Task: estimate the DD-PBE0 on HSE06 geometries result for substitutional Cl in elemental silicon-I (charge +2, spin 1/2, about C2v symmetry, nucleus: Si with 4 Si at 2.35 to 2.36 Å, 3.89 Å from the atom with the most spin, mean of 2 alike).
Answer: Voronoi spin population of the atom 0.005 electrons